Q: What does r2SCAN give for GaOY3 (Cmcm, orthorhombic)?
A: The bulk modulus is 86 GPa.

Q: What does r2SCAN+rVV10 give for La2Ni2Zn (Immm)?
A: The bulk modulus is 78 GPa.

Task: estimate the r2SCAN result for AgGaGe2Se6 (Cc, monoclinic).
Answer: bulk modulus 24 GPa

Q: What does r2SCAN+U give for Y2VO5 (C2/c)?
A: The bulk modulus is 96 GPa.

Q: What does r2SCAN give for O5TeZn2 (C2/c, monoclinic)?
A: The bulk modulus is 152 GPa.

Task: estimate the PBEsol result for ZrCo2Si2 (I4/mmm).
Answer: bulk modulus 201 GPa

Task: estimate the r2SCAN+rVV10 result for Ag2CaS2 (P-3m1, trigonal).
Answer: bulk modulus 70 GPa

Q: What does r2SCAN give for CuSbS (Pnma)?
A: The bulk modulus is 63 GPa.